HSE06 predicts that the aluminum gallium selenide AlGaSe3 (Pmm2) (m/n superlattice, m = 2, n = 2) has an average distance from Al to its 4 nearest neighbors of 2.408 Å. r²SCAN gives YZn2AlGa (Pma2) (2 + 2 superlattice) an average distance from Al to its 4 nearest neighbors of 2.524 Å.